We ran HSE06 with spin-orbit coupling on Hg2CdZnS4 (I-42m) and found that its excess of the least direct gap over the band gap by HSE06 with spin-orbit coupling is 0.00 eV and its narrowing of HSE06's band gap by spin-orbit coupling is 0.01 eV.
When I4KNbO (C2) is calculated with r2SCAN, the mean electron mass is 1.66 m_e.
When MgMo2O4 (Fd-3m) is calculated with r2SCAN, the volume is 11.6 Å³/atom.
We ran HSE06 on In2S4Te (I4/m) and found that its calculated band gap is 2.39 eV.
We ran r2SCAN+U on AgCu3V4O12 (Im-3) and found that its largest atomic moment is 0.70 μB, its magnetisation is 0.00 T and its size of the spin polarisation at Fermi level is 100 %.
We ran G0W0 with spin-orbit coupling on Pb2ZrTiO6 (P4mm) and found that its calculated band gap is 3.60 eV.
When Bi2Li3Y (P-3m1) is calculated with r2SCAN+rVV10, the bulk modulus is 43 GPa.
We ran rev-vdW-DF2 on PbFCl-type BaClF and found that its net moment is 0.00 μB/atom.
When HfTiInN (P-3m1) is calculated with r2SCAN, with independent particles, the film's extinction coefficient k at 193 nm is 2.00 and the film's refractive index n at 193 nm is 1.46.
We ran r2SCAN on LuMoO4 (C2/c) and found that its depth of absorption at 30.4 nm by TDDFT is 7.5 nm, its depth of absorption at 58.4 nm by TDDFT is 8.8 nm, its reflectance at 30.4 nm by TDDFT is 3.63 % and its reflectance at 58.4 nm by TDDFT is 6.3 %.
We ran r2SCAN on Al2Ge2Sr3 (Immm) and found that its volume is 28.3 Å³/atom.
We ran PBEsol on La3YS6 (R-3) (temperature: 300) and found that its lattice thermal conductivity along c at 300 K by the Boltzmann equation in PBEsol is 2.81 W/(m K).
We ran r2SCAN0 on Ba2O6TaY (I4/m) and found that its volume is 14.9 Å³/atom.
When Ge2MgTb2 (P4/mbm) is calculated with r2SCAN, for the best-conducting or the mean polarisation (remark: above a zero of ε1 at 0.72 eV that is too damped to count), the energy of the lowest plasmon for the best-conducting or the mean polarisation is 14.77 eV.
When C2CaHgO6 (R-3) is calculated with r2SCAN, the density is 4.88 g/cm³, the energy above competing phases is -4 meV/atom and the cohesive energy is 5.19 eV/atom.
We ran r2SCAN on Ag3Ga (P-6m2) and found that its volume is 17.1 Å³/atom.
When Ca3Pd (Pnma) is calculated with r2SCAN, the root-mean-square Fermi velocity is 3.84 10⁵ m/s, the plasma frequency along a is 2.77 eV, the plasma frequency along b is 2.34 eV and the plasma frequency along c is 2.85 eV.
We ran r2SCAN on V6NiGe (Pm-3) and found that its density is 7.03 g/cm³, its energy above competing phases is 32 meV/atom, its cohesive energy is 4.82 eV/atom and its states at Fermi level is 1.00 per eV per atom.
In experiments on Mg2Si (Fm-3m), the density is 1.94 g/cm³ (300 K). When Mg2Si (Pnma) is calculated with r2SCAN, the density is 2.18 g/cm³, the energy above competing phases is 89 meV/atom, the cohesive energy is 2.81 eV/atom and the states at Fermi level is 0.12 per eV per atom.
We ran r2SCAN+rVV10 on the (0001) face of As2LaLi3 (P-3m1) (remark: may be polar) and found that its surface energy is 0.96 J/m2.
We ran HSE06 on AlTe (P6_3/mmc) and found that its volume is 33.9 Å³/atom.
When the (11-1) face of ordered Hf0.75Zr0.25O2 (P1) is calculated with r2SCAN, the surface energy is 1.44 J/m2.
When Ac2Ga2Te (R-3m) is calculated with Boltzmann equation in r2SCAN+D4 (remark: without scattering by electrons; metallic, and in good metals electrons carry most of the heat; the lattice part leaves out scattering by electrons, so may be too high), the mean lattice thermal conductivity at 300 K by the Boltzmann equation in r2SCAN is 5.98 W/(m K), the lattice thermal conductivity in its worst direction at 300 K by the Boltzmann equation in r2SCAN is 5.87 W/(m K) and the ratio of the best direction's lattice thermal conductivity to the worst's at 300 K by the Boltzmann equation in r2SCAN is 1.03.
We ran linear response in r2SCAN on C5Zr8 (R-3m) and found that its electron-phonon coupling λ is 0.22.